Relaxed structures from a DFT study of Ir(CH2CHCHCH2)Cp adsorbed on Ir(211) precovered with 7.7 NH per nm²

They can include metastable forms and reference structures, such as a clean host or a free molecule. Learned potentials proposed many of the starting structures, and made any amorphous part.

A slab (C9H25Ir121N14), relaxed in rev-vdW-DF2 with the first 60 atoms held:
169
Lattice="13.643 0 0 -2.7286 13.3674 0 0 0 27.5" pbc="T T F"
Ir 6.822 0 6
Ir -0.273 1.337 6
Ir 6.276 2.674 6
Ir -0.819 4.01 6
Ir 5.73 5.347 6
Ir -1.364 6.684 6
Ir 5.184 8.02 6
Ir -1.91 9.357 6
Ir 4.639 10.694 6
Ir -2.456 12.031 6
Ir 2.183 0.446 6.788
Ir 8.732 1.782 6.788
Ir 1.637 3.119 6.788
Ir 8.186 4.456 6.788
Ir 1.091 5.792 6.788
Ir 7.64 7.129 6.788
Ir 0.546 8.466 6.788
Ir 7.094 9.803 6.788
Ir 0 11.139 6.788
Ir 6.549 12.476 6.788
Ir 11.187 0.891 7.575
Ir 4.093 2.228 7.575
Ir 10.642 3.565 7.575
Ir 3.547 4.901 7.575
Ir 10.096 6.238 7.575
Ir 3.002 7.575 7.575
Ir 9.55 8.912 7.575
Ir 2.456 10.248 7.575
Ir 9.004 11.585 7.575
Ir 1.91 12.922 7.575
Ir 0 0 8.363
Ir 6.549 1.337 8.363
Ir -0.546 2.674 8.363
Ir 6.003 4.01 8.363
Ir -1.091 5.347 8.363
Ir 5.457 6.684 8.363
Ir -1.637 8.02 8.363
Ir 4.912 9.357 8.363
Ir -2.183 10.694 8.363
Ir 4.366 12.031 8.363
Ir 9.004 0.446 9.151
Ir 1.91 1.782 9.151
Ir 8.459 3.119 9.151
Ir 1.364 4.456 9.151
Ir 7.913 5.792 9.151
Ir 0.819 7.129 9.151
Ir 7.367 8.466 9.151
Ir 0.273 9.803 9.151
Ir 6.822 11.139 9.151
Ir -0.273 12.476 9.151
Ir 4.366 0.891 9.938
Ir 10.914 2.228 9.938
Ir 3.82 3.565 9.938
Ir 10.369 4.901 9.938
Ir 3.274 6.238 9.938
Ir 9.823 7.575 9.938
Ir 2.729 8.912 9.938
Ir 9.277 10.248 9.938
Ir 2.183 11.585 9.938
Ir 8.732 12.922 9.938
Ir 6.816 0.003 10.694
Ir 13.354 1.331 10.69
Ir 6.261 2.674 10.707
Ir 12.81 4.01 10.707
Ir 5.716 5.347 10.711
Ir 12.268 6.683 10.715
Ir 5.169 8.02 10.708
Ir 11.726 9.354 10.719
Ir 4.623 10.689 10.697
Ir 11.169 12.022 10.699
Ir 1.093 5.789 11.438
Ir 7.089 9.803 11.448
Ir -0.007 11.132 11.449
Ir 2.168 0.453 11.484
Ir 8.714 1.787 11.538
Ir 1.621 3.104 11.492
Ir 8.182 4.452 11.463
Ir 7.62 7.121 11.46
Ir 0.527 8.472 11.487
Ir 6.538 12.481 11.49
Ir 11.212 0.897 12.306
Ir 4.107 2.23 12.255
Ir 10.667 3.551 12.282
Ir 3.535 4.89 12.301
Ir 10.067 6.234 12.314
Ir 2.962 7.571 12.315
Ir 9.53 8.887 12.274
Ir 2.451 10.253 12.288
Ir 9.02 11.582 12.298
Ir 1.903 12.928 12.282
Ir -0.002 0.026 13.057
Ir 6.532 1.304 13.093
Ir 13.101 2.637 13.085
Ir 5.929 3.958 13.118
Ir 12.506 5.304 13.126
Ir 5.38 6.668 13.099
Ir 11.942 8.012 13.104
Ir 4.857 9.395 13.109
Ir 11.404 10.699 13.135
Ir 4.347 12.058 13.062
Ir 9.021 0.408 13.829
Ir 1.874 1.766 13.824
Ir 1.331 4.433 13.782
Ir 6.846 11.179 13.82
Ir -0.317 12.479 13.767
Ir 8.423 3.037 13.933
Ir 7.356 8.472 13.893
Ir 7.886 5.801 13.975
Ir 0.845 7.069 13.982
Ir 0.294 9.833 14.196
Ir 3.736 3.524 14.638
Ir 10.337 4.965 14.611
Ir 2.79 8.87 14.637
Ir 9.227 10.255 14.582
Ir 8.772 12.874 14.606
Ir 4.353 0.876 14.652
Ir 10.95 2.2 14.709
Ir 9.862 7.557 14.745
Ir 2.313 11.658 14.673
N 7.006 4.169 14.78
N -0.039 5.451 14.809
Ir 3.344 6.267 14.753
N 6.461 6.929 14.773
N -0.627 8.159 14.782
N 5.968 9.673 14.774
N -1.199 11.036 14.822
N 2.918 1.952 15.59
N 9.604 3.401 15.579
H 6.59 4.113 15.718
H -0.517 5.442 15.722
H 6.012 6.912 15.7
H -1.07 7.917 15.682
H 5.555 9.501 15.702
N 1.636 10.091 15.717
H -1.622 11.03 15.757
H 0.068 0.241 15.943
H 4.877 12.058 15.925
N 3.914 4.883 16.018
N 10.853 6.31 16.026
N 9.803 9.077 15.974
H -0.376 2.292 16.053
N 3.631 7.769 16.072
N 2.106 13.004 16.082
C 10.137 12.968 16.241
H 7.07 1.272 16.307
C 12.235 2.489 16.378
H 10.491 11.959 16.485
Ir 10.022 0.435 16.618
H 2.607 1.872 16.567
H 9.293 3.29 16.554
H 12.137 3.538 16.695
H 1.407 10.052 16.719
C 5.305 12.663 16.719
C 7.731 0.683 16.939
H 10.321 6.203 16.907
H 3.084 7.683 16.946
H 10.309 9.184 16.863
H 1.471 12.842 16.88
H 3.58 4.826 16.989
C 12.033 0.147 17.329
C 11.723 1.544 17.394
C 6.206 12.23 17.742
H 6.613 11.229 17.861
C 8.422 1.113 18.107
H 9.241 12.93 18.255
H 11.428 1.956 18.367
H 8.379 2.1 18.561
C 6.457 13.363 18.596
H 9.82 -0.001 19.48

A slab (C9H25Ir121N14), relaxed in rev-vdW-DF2 with the first 60 atoms held:
169
Lattice="13.643 0 0 -2.7286 13.3674 0 0 0 27.5" pbc="T T F"
Ir 6.822 0 6
Ir -0.273 1.337 6
Ir 6.276 2.674 6
Ir -0.819 4.01 6
Ir 5.73 5.347 6
Ir -1.364 6.684 6
Ir 5.184 8.02 6
Ir -1.91 9.357 6
Ir 4.639 10.694 6
Ir -2.456 12.031 6
Ir 2.183 0.446 6.788
Ir 8.732 1.782 6.788
Ir 1.637 3.119 6.788
Ir 8.186 4.456 6.788
Ir 1.091 5.792 6.788
Ir 7.64 7.129 6.788
Ir 0.546 8.466 6.788
Ir 7.094 9.803 6.788
Ir 0 11.139 6.788
Ir 6.549 12.476 6.788
Ir 11.187 0.891 7.575
Ir 4.093 2.228 7.575
Ir 10.642 3.565 7.575
Ir 3.547 4.901 7.575
Ir 10.096 6.238 7.575
Ir 3.002 7.575 7.575
Ir 9.55 8.912 7.575
Ir 2.456 10.248 7.575
Ir 9.004 11.585 7.575
Ir 1.91 12.922 7.575
Ir 0 0 8.363
Ir 6.549 1.337 8.363
Ir -0.546 2.674 8.363
Ir 6.003 4.01 8.363
Ir -1.091 5.347 8.363
Ir 5.457 6.684 8.363
Ir -1.637 8.02 8.363
Ir 4.912 9.357 8.363
Ir -2.183 10.694 8.363
Ir 4.366 12.031 8.363
Ir 9.004 0.446 9.151
Ir 1.91 1.782 9.151
Ir 8.459 3.119 9.151
Ir 1.364 4.456 9.151
Ir 7.913 5.792 9.151
Ir 0.819 7.129 9.151
Ir 7.367 8.466 9.151
Ir 0.273 9.803 9.151
Ir 6.822 11.139 9.151
Ir -0.273 12.476 9.151
Ir 4.366 0.891 9.938
Ir 10.914 2.228 9.938
Ir 3.82 3.565 9.938
Ir 10.369 4.901 9.938
Ir 3.274 6.238 9.938
Ir 9.823 7.575 9.938
Ir 2.729 8.912 9.938
Ir 9.277 10.248 9.938
Ir 2.183 11.585 9.938
Ir 8.732 12.922 9.938
Ir 13.354 1.331 10.691
Ir 6.264 2.673 10.706
Ir 12.807 4.013 10.711
Ir 5.716 5.343 10.71
Ir 12.273 6.69 10.724
Ir 5.169 8.023 10.685
Ir 11.724 9.349 10.736
Ir 4.629 10.69 10.696
Ir 11.164 12.013 10.707
Ir 4.087 13.366 10.701
Ir 0.009 11.137 11.438
Ir 2.168 0.449 11.482
Ir 8.712 1.789 11.537
Ir 1.615 3.1 11.487
Ir 8.176 4.461 11.473
Ir 1.09 5.796 11.451
Ir 7.616 7.13 11.501
Ir 0.551 8.472 11.466
Ir 7.087 9.783 11.488
Ir 6.539 12.476 11.497
Ir 4.104 2.226 12.248
Ir 11.211 0.894 12.315
Ir 10.662 3.545 12.279
Ir 3.531 4.889 12.291
Ir 10.099 6.236 12.29
Ir 2.969 7.571 12.289
Ir 9.566 8.903 12.27
Ir 2.442 10.249 12.296
Ir 9.023 11.592 12.284
Ir 1.899 12.925 12.285
Ir 5.412 6.718 13.044
Ir 0.002 0.019 13.062
Ir 6.523 1.302 13.088
Ir 13.097 2.637 13.085
Ir 5.931 3.978 13.11
Ir 12.511 5.32 13.121
Ir 11.963 8.004 13.114
Ir 4.876 9.36 13.08
Ir 11.391 10.69 13.133
Ir 4.374 12.027 13.072
Ir 9.011 0.399 13.82
Ir 1.869 1.762 13.82
Ir 1.313 4.417 13.78
Ir 6.786 11.14 13.796
Ir -0.33 12.459 13.771
Ir 8.389 3.057 13.938
Ir 7.83 5.804 13.881
Ir 7.226 8.453 13.952
Ir 0.265 9.816 14.174
Ir 0.864 7.069 14.257
Ir 4.349 0.877 14.646
Ir 3.761 3.545 14.642
Ir 10.333 4.942 14.594
Ir 2.892 8.939 14.623
Ir 9.186 10.273 14.606
Ir 8.763 12.893 14.597
Ir 10.921 2.199 14.702
Ir 3.487 6.189 14.667
Ir 2.347 11.696 14.662
N 6.975 4.222 14.788
N -0.077 5.389 14.833
Ir 9.873 7.559 14.788
N -0.691 8.188 14.837
N -1.226 11.006 14.822
N 7.286 9.954 15.332
N 7.942 7.171 15.351
N 2.921 1.969 15.572
N 9.571 3.397 15.572
H 6.548 4.182 15.723
H -0.561 5.285 15.736
N 2.288 7.371 15.717
H -1.183 8.112 15.741
N 1.666 10.129 15.661
H -1.675 10.878 15.74
H 0.04 0.254 15.946
H 7.009 0.911 16.042
N 10.132 9.193 15.972
H -0.408 2.292 16.053
N 3.918 4.887 16.079
N 10.737 6.225 16.068
H 5.082 11.725 16.094
N 2.052 13.001 16.096
C 10.119 12.97 16.25
H 7.539 7.058 16.292
H 6.905 9.881 16.283
C 12.201 2.486 16.376
H 2.617 1.885 16.55
H 9.267 3.291 16.549
H 10.486 11.967 16.49
Ir 9.995 0.43 16.612
H 12.098 3.533 16.696
H 2.098 7.34 16.727
H 1.454 10.083 16.666
C 7.692 0.489 16.773
C 5.382 12.484 16.813
H 1.356 12.811 16.837
H 3.311 4.818 16.912
H 10.164 6.064 16.918
H 9.636 9.1 16.875
C 12.009 0.146 17.333
C 11.69 1.54 17.392
C 8.273 1.168 17.89
C 6.246 12.313 17.936
H 8.094 2.201 18.18
H 6.725 11.389 18.253
H 9.21 12.931 18.26
H 11.393 1.956 18.362
C 9.083 0.22 18.6
H 9.659 0.42 19.501

A slab (C9H25Ir121N14), relaxed in rev-vdW-DF2 with the first 60 atoms held:
169
Lattice="13.643 0 0 -2.7286 13.3674 0 0 0 27.5" pbc="T T F"
Ir 6.822 0 6
Ir -0.273 1.337 6
Ir 6.276 2.674 6
Ir -0.819 4.01 6
Ir 5.73 5.347 6
Ir -1.364 6.684 6
Ir 5.184 8.02 6
Ir -1.91 9.357 6
Ir 4.639 10.694 6
Ir -2.456 12.031 6
Ir 2.183 0.446 6.788
Ir 8.732 1.782 6.788
Ir 1.637 3.119 6.788
Ir 8.186 4.456 6.788
Ir 1.091 5.792 6.788
Ir 7.64 7.129 6.788
Ir 0.546 8.466 6.788
Ir 7.094 9.803 6.788
Ir 0 11.139 6.788
Ir 6.549 12.476 6.788
Ir 11.187 0.891 7.575
Ir 4.093 2.228 7.575
Ir 10.642 3.565 7.575
Ir 3.547 4.901 7.575
Ir 10.096 6.238 7.575
Ir 3.002 7.575 7.575
Ir 9.55 8.912 7.575
Ir 2.456 10.248 7.575
Ir 9.004 11.585 7.575
Ir 1.91 12.922 7.575
Ir 0 0 8.363
Ir 6.549 1.337 8.363
Ir -0.546 2.674 8.363
Ir 6.003 4.01 8.363
Ir -1.091 5.347 8.363
Ir 5.457 6.684 8.363
Ir -1.637 8.02 8.363
Ir 4.912 9.357 8.363
Ir -2.183 10.694 8.363
Ir 4.366 12.031 8.363
Ir 9.004 0.446 9.151
Ir 1.91 1.782 9.151
Ir 8.459 3.119 9.151
Ir 1.364 4.456 9.151
Ir 7.913 5.792 9.151
Ir 0.819 7.129 9.151
Ir 7.367 8.466 9.151
Ir 0.273 9.803 9.151
Ir 6.822 11.139 9.151
Ir -0.273 12.476 9.151
Ir 4.366 0.891 9.938
Ir 10.914 2.228 9.938
Ir 3.82 3.565 9.938
Ir 10.369 4.901 9.938
Ir 3.274 6.238 9.938
Ir 9.823 7.575 9.938
Ir 2.729 8.912 9.938
Ir 9.277 10.248 9.938
Ir 2.183 11.585 9.938
Ir 8.732 12.922 9.938
Ir 6.807 -0.001 10.703
Ir 13.354 1.33 10.695
Ir 6.258 2.676 10.705
Ir 12.809 4.009 10.706
Ir 5.715 5.346 10.714
Ir 12.268 6.684 10.717
Ir 5.163 8.015 10.704
Ir -1.907 9.35 10.705
Ir 4.626 10.692 10.682
Ir 11.165 12.019 10.71
Ir 1.094 5.787 11.437
Ir 7.622 7.122 11.437
Ir -0.005 11.136 11.449
Ir 2.161 0.451 11.492
Ir 8.713 1.788 11.523
Ir 1.618 3.103 11.493
Ir 8.179 4.462 11.467
Ir 0.534 8.472 11.485
Ir 7.071 9.806 11.481
Ir 6.541 12.482 11.495
Ir 11.201 0.891 12.326
Ir 4.109 2.232 12.254
Ir 10.664 3.555 12.282
Ir 3.535 4.892 12.303
Ir 10.061 6.241 12.3
Ir 2.971 7.574 12.314
Ir 9.545 8.905 12.274
Ir 2.436 10.257 12.293
Ir 9.015 11.596 12.271
Ir 1.905 12.924 12.288
Ir 13.621 0.016 13.084
Ir 6.529 1.305 13.085
Ir 13.099 2.635 13.081
Ir 5.927 3.976 13.118
Ir 12.508 5.308 13.12
Ir 5.39 6.695 13.124
Ir 11.956 8.018 13.098
Ir 4.898 9.401 13.062
Ir 11.401 10.687 13.12
Ir 4.382 12.028 13.095
Ir 8.984 0.439 13.803
Ir 1.876 1.761 13.824
Ir 1.332 4.437 13.781
Ir 7.336 8.464 13.766
Ir 6.748 11.118 13.822
Ir -0.328 12.467 13.774
Ir 8.409 3.061 13.912
Ir 7.883 5.845 14.01
Ir 0.851 7.082 13.958
Ir 0.355 9.851 14.234
Ir 3.737 3.516 14.634
Ir 10.346 4.981 14.585
Ir 2.919 8.88 14.649
Ir 9.229 10.154 14.577
Ir 4.351 0.873 14.653
Ir 10.963 2.197 14.721
Ir 2.361 11.674 14.676
Ir 8.737 12.895 14.728
N 7.002 4.198 14.781
N -0.033 5.468 14.803
Ir 3.341 6.246 14.755
N 6.46 7.027 14.813
Ir 9.91 7.566 14.753
N -0.6 8.191 14.777
N -1.198 10.999 14.812
N 9.61 3.418 15.535
N 7.861 11.241 15.51
N 2.915 1.948 15.59
H 6.574 4.127 15.713
H -0.487 5.45 15.727
H 6.001 7 15.733
H -1.042 7.992 15.685
N 1.736 10.089 15.713
H -1.648 10.946 15.735
H 0.065 0.194 16.042
H -0.323 2.301 16.005
N 3.908 4.859 16.03
H 7.087 1.273 16.101
N 10.71 6.261 16.073
N 3.452 7.695 16.118
N 9.897 9.06 16.061
N 2.123 13.008 16.081
H 4.988 12.048 16.214
C 12.302 2.551 16.34
C 10.094 12.998 16.375
H 9.308 3.345 16.514
H 7.575 11.172 16.493
H 2.606 1.872 16.567
H 12.242 3.62 16.589
H 10.378 11.972 16.649
Ir 10.047 0.633 16.746
H 1.541 10.039 16.722
C 7.727 0.823 16.856
H 10.136 6.139 16.925
H 9.375 8.947 16.944
H 1.508 12.843 16.894
C 5.325 12.801 16.924
H 3.506 4.786 16.976
H 2.852 7.621 16.955
C 12.046 0.285 17.45
C 11.789 1.695 17.432
C 8.355 1.486 17.96
C 6.156 12.59 18.067
H 8.242 2.532 18.239
H 11.546 2.181 18.384
H 6.533 11.634 18.426
H 9.254 13.135 18.415
C 9.084 0.496 18.707
H 9.647 0.671 19.621

A slab (C9H25Ir121N14), relaxed in rev-vdW-DF2 with the first 60 atoms held:
169
Lattice="13.643 0 0 -2.7286 13.3674 0 0 0 27.5" pbc="T T F"
Ir 6.822 0 6
Ir -0.273 1.337 6
Ir 6.276 2.674 6
Ir -0.819 4.01 6
Ir 5.73 5.347 6
Ir -1.364 6.684 6
Ir 5.184 8.02 6
Ir -1.91 9.357 6
Ir 4.639 10.694 6
Ir -2.456 12.031 6
Ir 2.183 0.446 6.788
Ir 8.732 1.782 6.788
Ir 1.637 3.119 6.788
Ir 8.186 4.456 6.788
Ir 1.091 5.792 6.788
Ir 7.64 7.129 6.788
Ir 0.546 8.466 6.788
Ir 7.094 9.803 6.788
Ir 0 11.139 6.788
Ir 6.549 12.476 6.788
Ir 11.187 0.891 7.575
Ir 4.093 2.228 7.575
Ir 10.642 3.565 7.575
Ir 3.547 4.901 7.575
Ir 10.096 6.238 7.575
Ir 3.002 7.575 7.575
Ir 9.55 8.912 7.575
Ir 2.456 10.248 7.575
Ir 9.004 11.585 7.575
Ir 1.91 12.922 7.575
Ir 0 0 8.363
Ir 6.549 1.337 8.363
Ir -0.546 2.674 8.363
Ir 6.003 4.01 8.363
Ir -1.091 5.347 8.363
Ir 5.457 6.684 8.363
Ir -1.637 8.02 8.363
Ir 4.912 9.357 8.363
Ir -2.183 10.694 8.363
Ir 4.366 12.031 8.363
Ir 9.004 0.446 9.151
Ir 1.91 1.782 9.151
Ir 8.459 3.119 9.151
Ir 1.364 4.456 9.151
Ir 7.913 5.792 9.151
Ir 0.819 7.129 9.151
Ir 7.367 8.466 9.151
Ir 0.273 9.803 9.151
Ir 6.822 11.139 9.151
Ir -0.273 12.476 9.151
Ir 4.366 0.891 9.938
Ir 10.914 2.228 9.938
Ir 3.82 3.565 9.938
Ir 10.369 4.901 9.938
Ir 3.274 6.238 9.938
Ir 9.823 7.575 9.938
Ir 2.729 8.912 9.938
Ir 9.277 10.248 9.938
Ir 2.183 11.585 9.938
Ir 8.732 12.922 9.938
Ir 6.811 0.001 10.685
Ir 13.353 1.332 10.699
Ir 6.258 2.675 10.713
Ir 12.809 4.016 10.718
Ir 5.707 5.341 10.716
Ir 12.268 6.679 10.708
Ir 5.167 8.022 10.713
Ir 11.724 9.364 10.702
Ir 4.62 10.682 10.709
Ir 11.181 12.031 10.706
Ir 8.188 4.46 11.432
Ir 7.093 9.809 11.439
Ir 2.18 0.416 11.543
Ir 8.713 1.8 11.537
Ir 1.626 3.114 11.481
Ir 1.087 5.786 11.483
Ir 7.608 7.162 11.534
Ir 0.525 8.458 11.495
Ir -0.001 11.136 11.484
Ir 6.532 12.476 11.484
Ir 9.562 8.913 12.242
Ir 1.94 12.928 12.237
Ir 11.203 0.901 12.311
Ir 4.107 2.219 12.282
Ir 10.648 3.557 12.283
Ir 3.538 4.891 12.291
Ir 10.082 6.239 12.288
Ir 2.993 7.568 12.287
Ir 2.47 10.247 12.3
Ir 9.004 11.593 12.292
Ir 4.346 12.049 13.048
Ir 13.63 0.034 13.069
Ir 6.551 1.295 13.078
Ir 13.064 2.649 13.078
Ir 5.95 3.985 13.12
Ir 12.5 5.326 13.143
Ir 5.424 6.674 13.065
Ir 11.952 8.019 13.055
Ir 4.862 9.344 13.133
Ir 11.386 10.698 13.128
Ir 8.998 0.398 13.825
Ir 1.839 1.791 13.838
Ir 7.851 5.765 13.801
Ir 6.809 11.157 13.816
Ir 1.331 4.449 13.917
Ir 0.793 7.125 13.891
Ir 0.198 9.778 13.893
Ir 8.373 3.052 13.96
Ir 7.298 8.37 14.012
Ir -0.294 12.537 13.953
Ir 9.208 10.239 14.539
Ir 4.401 0.861 14.603
Ir 10.354 4.964 14.64
Ir 2.219 11.602 14.614
Ir 8.747 12.858 14.603
Ir 10.921 2.199 14.702
Ir 3.47 6.27 14.738
Ir 9.851 7.554 14.651
Ir 3.851 3.563 14.752
N 6.978 4.265 14.806
N -0.06 5.571 14.822
Ir 2.751 8.871 14.763
N 5.923 9.642 14.796
N -1.178 10.93 14.786
N 1.925 3.139 15.346
N 0.82 8.527 15.336
N 9.58 3.396 15.575
N 8.544 8.721 15.635
N 0.894 12.711 15.649
H 6.498 4.242 15.721
H 5.478 9.647 15.724
H -1.547 10.851 15.74
H -0.458 5.537 15.77
N 3.101 10.451 15.948
H 4.672 12.291 15.857
H 0.031 0.15 15.979
H -0.415 2.18 16.027
N 4.718 2.217 15.966
N 4.316 5.036 16.014
N 10.391 6.31 16.078
N 3.299 7.568 16.191
H 1.538 3.098 16.298
H 0.477 8.396 16.298
C 10.076 12.902 16.26
H 7.067 1.535 16.406
C 12.216 2.434 16.37
H 10.398 11.877 16.495
Ir 9.965 0.443 16.597
H 9.278 3.307 16.554
H 8.231 8.657 16.61
H 0.571 12.68 16.626
H 12.17 3.486 16.691
H 4.19 7.786 16.67
C 5.166 12.833 16.658
H 4.304 2.091 16.905
H 3.851 5.036 16.937
H 9.794 6.211 16.915
H 2.691 10.391 16.895
C 7.697 0.853 16.977
C 11.966 0.101 17.332
C 11.682 1.504 17.39
C 6.042 12.266 17.641
H 6.361 11.228 17.698
C 8.431 1.148 18.159
H 9.148 12.889 18.259
H 11.392 1.926 18.36
C 6.387 13.317 18.562
H 8.475 2.107 18.671
H 7.029 13.215 19.434

A slab (C9H25Ir121N14), relaxed in rev-vdW-DF2 with the first 60 atoms held:
169
Lattice="13.643 0 0 -2.7286 13.3674 0 0 0 27.5" pbc="T T F"
Ir 6.822 0 6
Ir -0.273 1.337 6
Ir 6.276 2.674 6
Ir -0.819 4.01 6
Ir 5.73 5.347 6
Ir -1.364 6.684 6
Ir 5.184 8.02 6
Ir -1.91 9.357 6
Ir 4.639 10.694 6
Ir -2.456 12.031 6
Ir 2.183 0.446 6.788
Ir 8.732 1.782 6.788
Ir 1.637 3.119 6.788
Ir 8.186 4.456 6.788
Ir 1.091 5.792 6.788
Ir 7.64 7.129 6.788
Ir 0.546 8.466 6.788
Ir 7.094 9.803 6.788
Ir 0 11.139 6.788
Ir 6.549 12.476 6.788
Ir 11.187 0.891 7.575
Ir 4.093 2.228 7.575
Ir 10.642 3.565 7.575
Ir 3.547 4.901 7.575
Ir 10.096 6.238 7.575
Ir 3.002 7.575 7.575
Ir 9.55 8.912 7.575
Ir 2.456 10.248 7.575
Ir 9.004 11.585 7.575
Ir 1.91 12.922 7.575
Ir 0 0 8.363
Ir 6.549 1.337 8.363
Ir -0.546 2.674 8.363
Ir 6.003 4.01 8.363
Ir -1.091 5.347 8.363
Ir 5.457 6.684 8.363
Ir -1.637 8.02 8.363
Ir 4.912 9.357 8.363
Ir -2.183 10.694 8.363
Ir 4.366 12.031 8.363
Ir 9.004 0.446 9.151
Ir 1.91 1.782 9.151
Ir 8.459 3.119 9.151
Ir 1.364 4.456 9.151
Ir 7.913 5.792 9.151
Ir 0.819 7.129 9.151
Ir 7.367 8.466 9.151
Ir 0.273 9.803 9.151
Ir 6.822 11.139 9.151
Ir -0.273 12.476 9.151
Ir 4.366 0.891 9.938
Ir 10.914 2.228 9.938
Ir 3.82 3.565 9.938
Ir 10.369 4.901 9.938
Ir 3.274 6.238 9.938
Ir 9.823 7.575 9.938
Ir 2.729 8.912 9.938
Ir 9.277 10.248 9.938
Ir 2.183 11.585 9.938
Ir 8.732 12.922 9.938
Ir 6.804 0 10.692
Ir 13.348 1.341 10.705
Ir 6.26 2.668 10.712
Ir 12.813 4.009 10.723
Ir 5.713 5.344 10.709
Ir 12.267 6.676 10.705
Ir 5.174 8.013 10.708
Ir 11.715 9.362 10.704
Ir 4.611 10.69 10.716
Ir 11.176 12.026 10.713
Ir 8.176 4.452 11.436
Ir 7.072 9.803 11.449
Ir -0.002 11.134 11.444
Ir 2.16 0.437 11.495
Ir 8.705 1.782 11.511
Ir 1.634 3.122 11.456
Ir 1.081 5.787 11.464
Ir 7.614 7.153 11.544
Ir 0.512 8.465 11.483
Ir 6.519 12.477 11.499
Ir 11.203 0.9 12.255
Ir 4.087 2.232 12.27
Ir 10.63 3.564 12.316
Ir 3.521 4.893 12.342
Ir 10.095 6.242 12.29
Ir 2.988 7.568 12.301
Ir 9.569 8.92 12.268
Ir 2.447 10.22 12.293
Ir 8.998 11.588 12.294
Ir 1.91 12.926 12.275
Ir 6.549 1.295 13.09
Ir 12.499 5.355 13.141
Ir 5.441 6.676 13.059
Ir 11.981 8.037 13.075
Ir 4.849 9.336 13.14
Ir 4.338 12.065 13.083
Ir 10.879 13.365 13.07
Ir 13.044 2.643 13.157
Ir 5.961 3.984 13.152
Ir 11.396 10.7 13.172
Ir 8.971 0.422 13.844
Ir 1.894 1.761 13.815
Ir 8.408 3.117 13.842
Ir 7.895 5.751 13.804
Ir 0.807 7.162 13.794
Ir 0.25 9.778 13.821
Ir 6.758 11.126 13.8
Ir -0.24 12.513 13.843
Ir 1.382 4.46 13.995
Ir 7.348 8.388 13.981
Ir 4.361 0.812 14.602
Ir 10.834 2.2 14.634
Ir 9.832 7.558 14.635
Ir 2.21 11.664 14.608
Ir 3.853 3.555 14.715
Ir 10.439 4.864 14.73
Ir 3.451 6.16 14.743
Ir 2.655 8.892 14.707
Ir 9.27 10.258 14.683
Ir 8.71 12.924 14.659
N 0.532 2.814 14.819
N 7.057 4.252 14.835
N -0.022 5.67 14.806
N 5.939 9.589 14.797
N -1.063 10.946 14.801
N 10.013 0.639 15.595
H 6.546 4.304 15.731
H -0.448 5.594 15.738
N 8.52 8.675 15.653
H 5.562 9.512 15.749
H 0.101 2.745 15.75
H -1.436 10.898 15.756
N 4.446 2.136 15.944
N 2.698 10.423 15.937
N 11.177 3.547 16.033
N 10.432 6.334 15.992
N 3.361 7.621 15.973
N 9.27 11.667 16.032
N 4.351 4.958 16.069
H 4.475 12.775 16.245
H 9.649 0.565 16.561
H 8.214 8.568 16.629
H 5.013 2.268 16.79
H 10.702 3.497 16.945
H 3.779 4.869 16.928
H 3.749 7.73 16.917
H 3.086 10.505 16.885
H 10.282 6.322 17.008
H 8.841 11.588 16.965
H 8.571 2.846 17.079
H 6.609 11.712 17.122
C 4.559 12.475 17.294
C 5.765 11.881 17.798
H 5.459 0.043 17.958
C 8.641 2.506 18.113
H 10.778 1.802 18.308
C 3.566 12.789 18.291
Ir 8.143 0.385 18.763
C 9.797 1.948 18.754
H 6.559 2.855 18.887
H 3.28 12.046 19.044
C 7.568 2.488 19.063
C 5.822 11.704 19.232
H 6.801 11.471 19.66
H 4.995 11.216 19.756
C 9.432 1.59 20.094
C 8.058 1.95 20.308
H 10.093 1.143 20.831
H 7.501 1.854 21.235
